## Hf<sub>2</sub>CN<sub>4</sub> in P-3m1, Zr incorporated on the Hf sublattice, substituted fraction x = 1/8
HSE06 results
calculated widest gap near the Fermi level: 3.456 eV
calculated gap between filled and empty levels: 3.456 eV

## H<sub>6</sub>CdI<sub>2</sub>C<sub>2</sub>N<sub>2</sub>O<sub>2</sub> in P-1, P incorporated on the C sublattice, substituted fraction x = 1/4
rev-vdW-DF2 results
remark: doubtful
calculated widest gap near the Fermi level: 1.146 eV